Relaxed structures from a DFT study of CCN adsorbed on Pt(111)

They can include metastable forms and reference structures, such as a clean host or a free molecule. Learned potentials proposed many of the starting structures, and made any amorphous part.

A slab (C2NPt76), relaxed in rev-vdW-DF2 with the first 38 atoms held:
79
Lattice="12.1874 0 0 -6.0937 10.5546 0 0 0 25" pbc="T T F"
Pt 0 0 6
Pt 4.811 0.555 6
Pt 9.622 1.111 6
Pt 2.245 1.667 6
Pt 7.056 2.222 6
Pt -0.321 2.777 6
Pt 4.49 3.333 6
Pt 9.301 3.889 6
Pt 1.924 4.444 6
Pt 6.735 5 6
Pt -0.641 5.555 6
Pt 4.169 6.111 6
Pt -3.207 6.666 6
Pt 1.604 7.222 6
Pt 6.414 7.777 6
Pt -0.962 8.333 6
Pt 3.849 8.888 6
Pt -3.528 9.444 6
Pt 1.283 9.999 6
Pt 3.207 0.37 8.283
Pt 8.018 0.926 8.283
Pt 0.641 1.481 8.283
Pt 5.452 2.037 8.283
Pt 10.263 2.592 8.283
Pt 2.886 3.148 8.283
Pt 7.697 3.703 8.283
Pt 0.321 4.259 8.283
Pt 5.132 4.814 8.283
Pt -2.245 5.37 8.283
Pt 2.566 5.925 8.283
Pt 7.377 6.481 8.283
Pt 0 7.036 8.283
Pt 4.811 7.592 8.283
Pt -2.566 8.147 8.283
Pt 2.245 8.703 8.283
Pt -5.132 9.258 8.283
Pt -0.321 9.814 8.283
Pt 4.49 10.369 8.283
Pt 1.608 0.178 10.539
Pt 6.421 0.75 10.535
Pt 11.234 1.278 10.538
Pt 3.86 1.862 10.539
Pt 8.667 2.402 10.538
Pt 1.284 2.96 10.533
Pt -1.285 4.069 10.537
Pt 3.532 4.631 10.538
Pt 0.95 5.739 10.538
Pt 3.208 7.401 10.538
Pt 0.631 8.512 10.533
Pt -1.925 9.63 10.538
Pt 2.898 10.171 10.534
Pt 6.113 3.545 10.569
Pt 8.338 5.188 10.575
Pt 5.784 6.293 10.574
Pt -1.634 6.846 10.569
Pt -4.17 7.952 10.575
Pt 5.473 9.041 10.569
Pt 0.008 0.011 12.838
Pt 4.828 0.567 12.829
Pt 9.631 1.1 12.833
Pt 2.249 1.686 12.827
Pt 7.069 2.216 12.833
Pt -0.306 2.777 12.83
Pt 4.494 3.338 12.836
Pt 9.34 3.845 12.831
Pt 1.921 4.442 12.826
Pt -0.631 5.553 12.837
Pt 4.123 6.111 12.83
Pt 1.598 7.233 12.829
Pt -0.948 8.342 12.835
Pt 3.844 8.894 12.837
Pt -3.498 9.498 12.83
Pt 1.291 10.001 12.82
Pt 6.719 4.945 12.964
Pt -3.137 6.679 12.964
Pt 6.382 7.834 12.962
C 7.384 6.488 14.067
C 7.383 6.486 15.471
N 7.38 6.482 16.642

A slab (C2NPt76), relaxed in rev-vdW-DF2 with the first 38 atoms held:
79
Lattice="12.1874 0 0 -6.0937 10.5546 0 0 0 25" pbc="T T F"
Pt 0 0 6
Pt 4.811 0.555 6
Pt 9.622 1.111 6
Pt 2.245 1.667 6
Pt 7.056 2.222 6
Pt -0.321 2.777 6
Pt 4.49 3.333 6
Pt 9.301 3.889 6
Pt 1.924 4.444 6
Pt 6.735 5 6
Pt -0.641 5.555 6
Pt 4.169 6.111 6
Pt -3.207 6.666 6
Pt 1.604 7.222 6
Pt 6.414 7.777 6
Pt -0.962 8.333 6
Pt 3.849 8.888 6
Pt -3.528 9.444 6
Pt 1.283 9.999 6
Pt 3.207 0.37 8.283
Pt 8.018 0.926 8.283
Pt 0.641 1.481 8.283
Pt 5.452 2.037 8.283
Pt 10.263 2.592 8.283
Pt 2.886 3.148 8.283
Pt 7.697 3.703 8.283
Pt 0.321 4.259 8.283
Pt 5.132 4.814 8.283
Pt -2.245 5.37 8.283
Pt 2.566 5.925 8.283
Pt 7.377 6.481 8.283
Pt 0 7.036 8.283
Pt 4.811 7.592 8.283
Pt -2.566 8.147 8.283
Pt 2.245 8.703 8.283
Pt -5.132 9.258 8.283
Pt -0.321 9.814 8.283
Pt 4.49 10.369 8.283
Pt 11.233 1.291 10.537
Pt 8.658 2.403 10.538
Pt 1.289 2.956 10.531
Pt 6.095 3.515 10.541
Pt -1.278 4.076 10.538
Pt 3.532 4.623 10.538
Pt 8.344 5.187 10.531
Pt 0.963 5.739 10.54
Pt 5.779 6.299 10.54
Pt 3.203 7.405 10.539
Pt 5.456 9.072 10.54
Pt 2.885 10.181 10.531
Pt 1.616 0.17 10.564
Pt 6.402 0.736 10.563
Pt 3.858 1.837 10.563
Pt -1.595 6.864 10.565
Pt -4.159 7.973 10.564
Pt 0.629 8.516 10.564
Pt -1.922 9.627 10.568
Pt -0.001 0.011 12.842
Pt 9.634 1.125 12.829
Pt 2.22 1.716 12.828
Pt 7.07 2.233 12.837
Pt -0.321 2.782 12.833
Pt 4.491 3.354 12.838
Pt 9.315 3.884 12.828
Pt 1.929 4.461 12.832
Pt 6.735 5.003 12.828
Pt -0.633 5.55 12.84
Pt 4.175 6.12 12.827
Pt -3.219 6.625 12.826
Pt 1.622 7.223 12.842
Pt 6.412 7.779 12.84
Pt 3.865 8.89 12.833
Pt 1.342 10.009 12.826
Pt 4.838 0.614 12.956
Pt -0.924 8.299 12.959
Pt -3.57 9.443 12.959
C -1.914 9.639 14.077
C -1.913 9.643 15.481
N -1.911 9.647 16.651
